Simulation summary

PBE0 run on wurtzite zinc oxide, Sn_Zn–H_i center (remark: Sn_Zn–H_i(+3) is lower with its parts further apart) finished: transition level above valence band (+3/+1) = 1.83 eV
DFT-HSE06 run on SrGa2O4 (strontium gallate) [P21], O_i (remark: further charges may be stable) finished: transition level above valence band (+2/+1) = 0.77 eV, transition level below conduction band (+2/+1) = 4.04 eV, transition level above valence band (+1/0) = 1.48 eV, transition level below conduction band (+1/0) = 3.33 eV, transition level above valence band (0/-2) = 3.00 eV, transition level below conduction band (0/-2) = 1.81 eV
r2SCAN with HSE06 band edges run on CoSbS3 [Pnma], Sb_Co (remark: further charges may be stable) finished: transition level above valence band (+2/+1) = 0.59 eV, transition level below conduction band (+2/+1) = 0.47 eV
r2SCAN+rVV10 with HSE06 band edges run on BiSb3Te6 [R-3m], H_i finished: transition level above valence band (+1/-1) = 0.41 eV, transition level below conduction band (+1/-1) = 0.12 eV